Simulation summary

1. GeSi2N4 (P21/m): PET-MAD-S 1.6 (machine-learned potential) formation energy -0.93 eV/atom
2. ordered In0.25Al0.5Ga0.25P (Cm, monoclinic): PBE (remark: doubtful) static εr 11.8
3. ordered Al0.5InGa0.5O3 (R3, rhombohedral): PBEsol formation energy -2.05 eV/atom
4. ordered TiGe0.5Si1.5(010) (P2/c, monoclinic), 8.3 Å thick film: PBE (remark: doubtful: it includes the strain energy of another functional's geometry) surface energy per unit area 1.39 J m-2
5. FeCoN(100) (Pmn21, orthorhombic), 5.6 Å thick film: PBE theoretical energy band gap 0.00 eV
6. Co2Cu (I4/mmm, tetragonal): PBE minimum optical phonon frequency ω_min at the Γ point (imaginary modes negative) 163.5 cm^-1
7. 1T-titanium diselenide: PBE+D3(BJ) a 3.481 Å, lattice constant c 5.861 Å, crystal density 5.556 g/cm^3, mean nearest-neighbour (NN) spacing 2.541 Å, avg. interlayer spacing 5.861 Å [experiment: a = 3.536, c = 6.021 Å (1T, powder X-ray diffraction), density 5.26 g/cm³ (hexagonal)]
8. PtCuAl4 (I422, tetragonal): revPBE density of electronic states g(E) within roughly 0.4 eV on either side of the Fermi level 0.372 states/eV per atom